r2SCAN+rVV10 run on C₄H₈Cl₂CoO₂ in C2/c, No. 15 finished: convex hull distance ΔE_hull = 171 meV per atom, cohesive energy Ec = 4.18 eV atom⁻¹, density = 2.08 g/cm3
r2SCAN run on ordered Mg₀.₅Hg₀.₅S in Cm, No. 8 finished: effective electron mass at 19° to the a* axis = 0.18 m₀, electron effective mass along b = 0.19 m₀, electron effective mass along a direction 19° from [001] = 0.22 m₀
r2SCAN run on Sr₂RuAuN in P4/mmm, No. 123 (remark: metallic, and in good metals electrons carry most of the heat) finished: bulk-to-shear modulus ratio = 1.94, longitudinal acoustic velocity = 4.17 km/s, vt = 2.31 km/s, Debye velocity = 2.57 km/s, Debye temperature θD = 273 K, minimal lattice thermal conductivity (k_min) = 0.62 W m⁻¹ K⁻¹
r2SCAN run on RaSn(BO3)2 in R-3 finished: heat of formation = -2.58 eV atom⁻¹